{"compound": "trigonal AsGeITe2", "space_group": "P3m1", "method": "r2SCAN+rVV10", "lowest Γ-point optical vibrational wavenumber [cm^-1]": -8, "highest zone-centre phonon wavenumber with the longitudinal-optical (LO) correction [cm^-1]": 199}
{"compound": "tetragonal Ge2Mg2Sr", "space_group": "I4/mmm", "method": "r²SCAN", "volumetric mass density [g/cm^3]": 4.00, "energy above the lowest-energy combination of other phases [meV per atom]": -9, "cohesive energy [eV per atom]": 3.12, "density of states at the Fermi level [per eV per atom]": 0.23}
{"compound": "orthorhombic CaO4Rh2", "space_group": "Pmmn", "method": "r²SCAN", "magnetic moment [μB/atom]": 0.00}
{"compound": "cubic BaH6NaRh", "space_group": "F-43m", "method": "r²SCAN", "E_f [eV per atom]": -0.56}
{"compound": "trigonal ClO4Ta", "space_group": "P321", "method": "r2SCAN+rVV10", "E_f [eV per atom]": -1.59}
{"compound": "La2CdH2", "space_group": "I4/mmm", "system": "wavelength: 633, thickness: 10", "method": "r²SCAN", "CIELAB b*": 16, "chroma": 17, "solar absorptance αs (flat surface) [%]": 51, "VLT of a 10 nm film [%]": 32, "width of the energy window where the principal components of Re ε differ in sign [eV]": 0.00}
{"compound": "Cs4ZnGe3Cl12", "space_group": "R3m", "method": "a learned potential, harmonic, on a structure that the potential relaxed and DFT didn't", "frequency of the softest zone-centre optic mode with a machine-learning interatomic potential (negative when imaginary) [cm^-1]": 23, "highest Γ-point phonon frequency without LO-TO splitting (machine-learning potential) [cm^-1]": 318, "lowest cell-doubling zone-boundary phonon frequency (MLIP, imaginary modes shown as negative) [cm^-1]": -29, "most negative phonon frequency (MLIP, 0 if no imaginary modes) [cm^-1]": -29, "upper limit of the phonon spectrum predicted by an ML potential [cm^-1]": 324}
{"compound": "tetragonal Pd2Th", "space_group": "I4/mmm", "method": "phonons alone in r2SCAN, at 300 K", "electronic mean free path ℓ at T = 300 K calculated with r²SCAN [nm]": 18.6}
{"compound": "Sc3Ga5O12", "space_group": "P21", "method": "r²SCAN", "hole effective mass in the heaviest direction [m₀]": 26.5, "splitting between the top two valence bands at the VBM [eV]": 0.05, "minimum energy separation to the next conduction band for states near the CBM [eV]": 1.18, "minimum splitting between the top two valence bands near the VBM [eV]": 0.00, "splitting between the spin-up and spin-down conduction band minima [eV]": 0.00, "absolute VBM offset between spin channels [eV]": 0.00}
{"compound": "orthorhombic AlBrO", "space_group": "Pmmn", "method": "r²SCAN", "mean atomic volume [Å³ per atom]": 17.0}
{"compound": "trigonal AsPSe3", "space_group": "P3", "system": "gap: HSE06, wavelength: 589, thickness: 50", "method": "an independent-particle absorption spectrum (r2SCAN, shifted to HSE06's gap)", "theoretical absorption onset relative to the band gap [eV]": 0.13, "refractive index at a wavelength of 589 nm": 4.05, "birefringence at 589 nm": 1.017}
{"compound": "CuBeSi", "space_group": "F-43m", "method": "r2SCAN, harmonic", "lowest zone-centre optical mode frequency calculated with r2SCAN (negative if imaginary) [cm^-1]": 301, "largest vibrational wavenumber at the Brillouin-zone centre (r2SCAN, LO shift omitted) [cm^-1]": 354, "lowest cell-doubling phonon frequency (r2SCAN, negative if imaginary) [cm^-1]": 81, "r2SCAN imaginary soft-mode frequency (most negative value, 0 if none) [cm^-1]": 0, "upper limit of the r2SCAN phonon spectrum [cm^-1]": 403, "⟨ωph⟩ (r2SCAN) [cm^-1]": 279}